Simulation summary

crystal & case & theory & remark & result \\
\hline
2H-AlN & nickel at an interstitial site ($\mathrm{Ni_{i}}$) & r2SCAN meta-GGA & - & net atomic charge of Ni from Bader analysis, defect charge state +2 0.73 e; net atomic charge of Ni from Bader analysis, defect charge state +1 0.17 e; net atomic charge of Ni from Bader analysis, defect charge state 0 -0.41 e; net atomic charge of Ni from Bader analysis, defect charge state -2 -1.67 e \\
clean NiO(100) surface & top Ni atom (originally bonded to 5 O) carrying 2 Me2amd (the surface has 2 H on its O atoms; Me2amd = N,N'-dimethylacetamidinate), cell area 1.38 nm² & r²SCAN+rVV10 & crowded by its periodic images & atomic charge of Ni from Bader analysis 1.11 e; total ligand charge from Bader analysis -1.11 e; outward shift of the Ni atom 1.09 Å; shortest bond distance from the Ni atom to the surface 1.92 Å; number of bonds still linking the Ni atom to the surface 2 \\